{"compound": "amorphous SiO2 with 4.1 OH per nm²", "system": "MoO2Br2 adsorbed on a full inhibitor layer of bis(dimethylamino)dimethylsilane (bound by SiMe2(NMe2)2 + H* → SiC4H12N* + C2H7N; 2.1 per nm²), less one molecule per cell,, 1.45 nm² cell, gas at 10 Pa", "method": "transition-state theory on r2SCAN+rVV10", "remark": "not checked against measurements; one patch of a glass that a learned potential made; the reference layer relaxed to a lower form; the slab has a lower form; with estimated vibrations", "log10(equilibrium coverage) of the molecularly adsorbed species at 400 °C, as a fraction of sites and with reactions neglected": -8.0}
{"compound": "W (110), bare", "system": "Mo(CO)6 adsorbed on a full inhibitor layer of bis(dimethylamino)dimethylsilane (bound by SiMe2(NMe2)2 → SiC4H12N* + C2H6N*; 1.3 per nm²), less one molecule per cell,, in-plane cell area 1.48 nm², pressure of the gas 10 Pa", "method": "transition-state theory on rev-vdW-DF2//r2SCAN+rVV10", "remark": "not checked against measurements; the adsorbed molecule has taken so much charge that it has all but reacted; with estimated vibrations", "log10(equilibrium coverage) of the molecularly adsorbed species at 250 °C, as a fraction of sites and with reactions neglected": 0.0}